DFT results

VTiSr<sub>2</sub>N<sub>4</sub> in P4mm; PBEsol+DMFT at 600 K, paramagnetic; DMFT mass enhancement 3.55; DMFT-calculated electronic heat capacity coefficient per f.u. 29.0 mJ/(mol K²); largest single-axis instantaneous local moment from dynamical mean-field theory 1.69 Bohr magnetons; maximum persistent local magnetic moment along one axis in the paramagnetic state (DMFT) 0.81 Bohr magnetons; DMFT gap in the paramagnetic phase 0.0 eV
Ni<sub>3</sub>Co<sub>3</sub>C in P-3m1, double counting: fixed, bands: pbesol, kelvin: 600; PBEsol+DMFT at 600 K with a fixed double counting, paramagnetic; DMFT mass enhancement 2.18; DMFT-calculated electronic heat capacity coefficient per f.u. 95.4 mJ/(mol K²); maximum persistent local magnetic moment along one axis in the paramagnetic state (DMFT) 0.92 Bohr magnetons; largest single-axis instantaneous local moment from dynamical mean-field theory 1.65 Bohr magnetons
Rh5V3O16 in Cmmm, double counting: following, bands: pbesol, kelvin: 600; PBEsol+DMFT at 600 K, paramagnetic (remark: with its metals' d counts shifted unequally); DMFT mass enhancement 1.21; DMFT-calculated electronic heat capacity coefficient per f.u. 19.0 mJ/(mol K²)
Tl<sub>4</sub>Pd<sub>11</sub>NiH<sub>3</sub> in P4mm; r²SCAN+DMFT at 600 K with a fixed double counting, paramagnetic; DMFT mass enhancement 1.20; DMFT-calculated electronic heat capacity coefficient per f.u. 9.4 mJ/(mol K²); largest single-axis instantaneous local moment from dynamical mean-field theory 0.96 Bohr magnetons; maximum persistent local magnetic moment along one axis in the paramagnetic state (DMFT) 0.16 Bohr magnetons
Al<sub>6</sub>CuPd<sub>3</sub>Fe<sub>2</sub> in P-3m1, double counting: fixed, bands: pbesol, kelvin: 600; PBEsol+DMFT at 600 K with a fixed double counting, paramagnetic; DMFT mass enhancement 3.15; DMFT-calculated electronic heat capacity coefficient per f.u. 68.6 mJ/(mol K²); maximum persistent local magnetic moment along one axis in the paramagnetic state (DMFT) 1.18 Bohr magnetons; largest single-axis instantaneous local moment from dynamical mean-field theory 1.90 Bohr magnetons
Ta<sub>3</sub>TiN<sub>4</sub> in Pm-3m; PBEsol+DMFT at 600 K, paramagnetic; DMFT mass enhancement 1.07; DMFT-calculated electronic heat capacity coefficient per f.u. 8.6 mJ/(mol K²); instantaneous on-site magnetic moment m<sub>inst</sub> (DMFT) 1.46 Bohr magnetons; DMFT local moment m<sub>loc</sub> on long timescales 0.11 Bohr magnetons; DMFT gap in the paramagnetic phase 0.0 eV